NaAgMnTe2 (sodium silver manganese telluride) (Cm) by GGA-PBEsol => average volume per atom 26.2 Å3/atom
Na2TlNbO4 (sodium thallium niobium oxide) (I-42m), (110) plane strained biaxially by -1% by r²SCAN => average volume per atom 16.3 Å3/atom
intermetallic La2Au3AlSn4 (P-4m2) by PET-OMAD-S (machine-learned potential) => average volume per atom 23.8 Å3/atom
intermetallic Zr3Bi2Sn (Cmcm) by HSEsol => average volume per atom 24.0 Å3/atom
La6Sn3O2 (lanthanum tin oxide) (I4/mmm) by GGA-PBEsol => average volume per atom 28.1 Å3/atom
HfZrNi8As4 (hafnium zirconium nickel arsenide) (Cmmm), (100) plane strained biaxially by -1% by GGA-PBEsol => average volume per atom 12.8 Å3/atom
CsPbInCl6 (cesium lead indium chloride) (P312), (0001) plane strained biaxially by -0.75% by r²SCAN => average volume per atom 37.0 Å3/atom
Zr5S4 (zirconium sulfide) (I4/m) by PET-OMat-S (machine-learned potential) => average volume per atom 20.4 Å3/atom
NpNi2Si2 (neptunium nickel silicide) (I4/mmm), (110) plane strained biaxially by +1.5% by r²SCAN (remark: doubtful) => average volume per atom 15.2 Å3/atom
intermetallic V5Cr4 (I4/mmm) by GGA-PBEsol => average volume per atom 12.0 Å3/atom
La4Bi3Te (lanthanum bismuth telluride) (P2/c), (100) plane strained biaxially by -1% by HSE => average volume per atom 35.4 Å3/atom
magnesium cyanamide (MgCN2) (R-3m), under uniaxial strain of -2% in the [0001] direction by GGA-PBEsol => average volume per atom 10.8 Å3/atom